Computed values

r²SCAN+U gives a neutral vacant O site (Va_O) in CoO₂₄P₆Ti₄ (R3̄, #148) a change of the net moment by a vacancy of 0.00 μB. DFT (r2SCAN) predicts that PRh₃Zn₂ (P4₁32, #213) has a net moment of 0.0 μB/atom. r²SCAN+rVV10 gives BaHgZn3Te5 (P213) a net moment of 0.0 μB/atom. DFT (r2SCAN) predicts that the (010) face of lanthanum orthotantalate (LaTaO₄) (P2/c, #13) (against: GaN) has a semilocal ionisation energy of 7.12 eV and a semilocal electron affinity of 2.66 eV. r²SCAN+rVV10 predicts that chalcopyrite CdSnP2 (I-42d) has a binding energy of a hydrogen-like donor of 5.9 meV, an orbital radius of a hydrogen-like donor of 92.4 Å and a static permittivity that screens a point charge of 13.2. DFT (r2SCAN) gives the (10-12) surface of ScZr2N3 (P-3m1) a surface energy of 1.6 J/m2. r²SCAN+rVV10 gives the (0001) surface of Sb2Te2S (R-3m) a surface energy of 0.2 J/m2. DFT (r2SCAN) gives Hg₂Pd₆Sb (Cmmm, #65) a bulk modulus of 140 GPa. DFT (r2SCAN) gives the (001) face of As₅BGe₁₀Ir₄Ni₁₂ (P1, #1) (spin polarization neglected) a surface energy of 1.1 J/m2. DFT (r2SCAN) gives Cu₆KO₈ (P4₂/nmc, #137) a volume of 18 Å³/atom. DFT (r2SCAN) predicts that CuScO3 (Pnma) has a lead of parallel spins over the best other order of -199 meV per magnetic atom. a learned potential, on a structure that the potential relaxed and DFT didn't gives Mg2Ir3Zn (P63/mmc) a volume by a learned potential, on a structure that it relaxed and DFT didn't of 15.90 Å³ per atom, a formation energy by a learned potential, on a structure that it relaxed and DFT didn't of -0.214 eV per atom and an energy above rivals by a learned potential, on a structure that it relaxed and DFT didn't of 77 meV per atom. r²SCAN+rVV10 gives the (001) face of BaCa₂O₇Ru₂ (P4₂/mnm, #136) a work function of 3.1 eV. DFT (r2SCAN) gives As₁₃Co₄Zr₁₂ (P3̄m1, #164) (remark: the magnetic order is undecided) a net moment of 0.0 μB/atom. DFT (r2SCAN) predicts that BHf₂N (R3̄m, #166) has a density of 12.81 g/cm³, an energy above competing phases of 23 meV/atom, a cohesive energy of 7.31 eV/atom and a states at Fermi level of 0.27 per eV per atom. DFT (r2SCAN) gives PrNi5 (P6/mmm) (remark: 4f moments left out) a largest atomic moment of 0.50 μB, a magnetisation of 0.26 T, a size of the spin polarisation at Fermi level of 52 % and a lead of parallel spins over the best other order of 25 meV per magnetic atom. DFT (r2SCAN) gives Ni9CuZn8TlTe2 (I-4m2) an energy of formation of -0.2 eV/atom. band alignment in G0W0 (on r²SCAN's bands) gives the (201) face of mercury(II) metavanadate (HgV₂O₆) (C2/m, #12) an ionisation energy by G0W0 of 8.44 eV and an electron affinity by G0W0 at the most stable face of 5.02 eV. a learned potential (on structures that it relaxed and DFT didn't) gives iron(II) orthosilicate spinel (ion: H, by: interstitial, directions: 3) a migration barrier for interstitial H in all three directions, by a learned potential of 0.17 eV. r²SCAN+U predicts that Ni₈O₉ (P3̄1m, #162) (remark: the magnetic order is undecided) has a largest atomic moment of 1.67 μB, a magnetisation of 0.73 T, a size of the spin polarisation at Fermi level of 100 % and a lead of parallel spins over the best other order of -8 meV per magnetic atom. the study of a defect (r²SCAN+rVV10, against HSE06's band edges) gives an In-for-Sn substitution (In_Sn) in I₅IrSn (P2₁, #4) a defect's formation energy in mid-gap, under the growth that favours it of 0.80 eV. DFT (r2SCAN) gives the (10-11) surface of Ag3CdAl2 (P-6m2) a surface energy of 0.9 J/m2. DFT (r2SCAN) predicts that Cs₂Hf₅N₈Zn (P2/m, #10) has a shear modulus of 79 GPa and a Young's modulus of 203 GPa. hybrid DFT (HSE06) gives CuInS₅Zn₃ (P1, #1) a computed band gap of 2.2 eV.